{"compound": "interstitial F at the asymmetric 70° grain boundary (10 -6 -4 1)/(8 -6 -2 -9) in hcp Ru", "system": "site ranked 42 of 79 from the most stable by a learned potential, 0.99 solute atoms per nm²", "method": "LAK + Landauer transport", "remark": "the same calculation in r2SCAN missed its lab check on pure metals' clean boundaries; it moved off that site as it relaxed", "increase in resistance-area product over the clean boundary [fΩ m²]": 0.162, "specific resistance [fΩ m²]": 0.927, "electron reflection coefficient R (mean), (10 6̄ 4̄ 1) side incidence [%]": 56.8, "electron reflection coefficient R (mean), (8 6̄ 2̄ 9̄) side incidence [%]": 62.0, "Landauer conductance per unit area [×10¹⁵ S/m²]": 0.6410}
{"compound": "Cl at the Σ9 (114)[11̄0] symmetric tilt grain boundary in bcc Mo", "system": "interstitial occupancy, solute areal density of 1.19×10¹⁴ cm⁻²", "method": "LAK + Landauer transport", "remark": "the same calculation in r2SCAN missed its lab check on pure metals' clean boundaries", "increase in resistance-area product over the clean boundary [fΩ m²]": 0.117, "specific resistance [fΩ m²]": 1.07, "1 − T̄ (T̄ = mean electron transmission probability) [%]": 56.0, "Landauer conductance per unit area [×10¹⁵ S/m²]": 0.5216}